Calculated properties

[r2SCAN meta-GGA] SnAlTi4 (#12): calculated bandgap energy = 0.0 eV
[r2SCAN+U shifted to the HSE06 gap] Fe4O2(O3)(AsO4)3(O2)2 (Cmm2): energy at which direct absorption first reaches 1 per micrometre = 3.11 eV, calculated absorption onset relative to the band gap = 0.35 eV, energy at which direct absorption first reaches 10 per micrometre = 4.46 eV, absorption coefficient at 589 nm from direct transitions = 0.00 per μm, ideal solar cell efficiency η (thickness L = 0.5 μm, direct absorption) = 3.1 %
[HSE06 hybrid DFT] C6H2PO2F5 (P21): calculated bandgap energy = 5.0 eV
[r2SCAN+rVV10 shifted to the HSE06 gap] C2H8N4O3 (#14): energy at which direct absorption first reaches 1 per micrometre = 7.03 eV, calculated absorption onset relative to the band gap = 0.10 eV, energy at which direct absorption first reaches 10 per micrometre = 7.16 eV, absorption coefficient at 589 nm from direct transitions = 0.00 per μm, ideal solar cell efficiency η (thickness L = 0.5 μm, direct absorption) = 0.0 %
[r2SCAN meta-GGA] Cu5MgLa12 (#71): electronic DOS at the Fermi energy = 1.25 per eV per atom
[HSE06 hybrid DFT] FeLuBa2O6 (#225): calculated bandgap energy = 2.3 eV
[r2SCAN+U] MoMgF6 (#163): density = 3.83 g/cm³
[r2SCAN meta-GGA] Pd3Eu (#221): ε_1 at 633 nm = 5.1, imaginary part of the dielectric constant at a wavelength of 633 nm = 17
[r2SCAN meta-GGA] InZn2Rh4Fe (#123) (remark: metallic, and in good metals electrons carry most of the heat): K/G = 2.29, longitudinal wave velocity = 5.40 km s⁻¹, transverse sound velocity = 2.84 km s⁻¹, average elastic wave velocity v_m = 3.18 km s⁻¹, Debye temperature θ_D = 391 K, κ_ph,min = 1.1 W/(m·K)
[r2SCAN+rVV10] Pb3Te2S (#71): d_NN(Pb–S) = 2.99 Å, d_NN(Pb–Te) = 3.19 Å
[r2SCAN meta-GGA] Zr6AlN (R-3): V/N = 20 Å^3/atom
[r2SCAN meta-GGA] PtRhB (#31): V/N = 12 Å^3/atom